The reaction Si-H + HF → Si-F + H2 of one molecule with one Si-H bond in hydrogenated a-SiCN containing 39 atom % H (Si36N22C28H54 supercell) (at one 1.5 Å bond picked for a low product, with the attacked Si bonded to 1 H, 2 N and 1 C, and the leaving H to 1 Si, at the transition state) was studied in r²SCAN+rVV10 (remark: the glass is a bond-switching model), where its atoms-in-molecules (AIM) charge on the Si undergoing attack equals 2.96 e, its Bader charge of the leaving hydrogen equals -0.46 e, its Bader charge of the molecule-derived F equals -0.78 e and its Bader charge of the transferred hydrogen equals 0.40 e.
The reaction Si-O + NH3 → Si-NH2 + H-O of one molecule with one Si-O bond in Si27C18O45H54 model of organosilicate glass (SiCOH) with a methyl-to-silicon ratio of 2:3 (prior to gas exposure, at one typical 1.61 Å bond between the Si to be attacked (bound to 4 O) and the leaving O (bound to 2 Si, bond angle 145°)) was studied in r²SCAN+rVV10 (remark: the glass is a bond-switching model), where its atoms-in-molecules (AIM) charge on the Si undergoing attack equals 3.27 e and its Bader charge of the leaving oxygen equals -1.64 e.